crystal & case & method & result \\
\hline
transition state of the gas-phase ligand exchange Si(CH3)3(N(CH3)2) + Zn(C2H5)2 → Si(CH2CH3)(CH3)2(N(CH3)2) + Zn(C2H5)(CH3) & on the singlet potential energy surface & ωB97X-D3(BJ) & imag. freq. (abs. value) 176 cm-1; length of the additional N-Zn bond between the two reactants 2.01 Å; Mayer bond index of the additional N–Zn bond joining the two reactants 0.49; Hirshfeld charge of the first reactant fragment -0.12 e \\
transition state for the gas-phase protolysis reaction MoO2I2 + CH3OH → MoO2(CH3O)I + HI & on the singlet potential energy surface & ωB97X-D3(BJ) & imag. freq. (abs. value) 764 cm-1; Hirshfeld charge of the first reactant fragment -0.04 e \\